* Au4Pb2AsP2Sb (Cm): PET-MAD-S 1.6 (machine-learned potential) formation energy per atom -0.03 eV/atom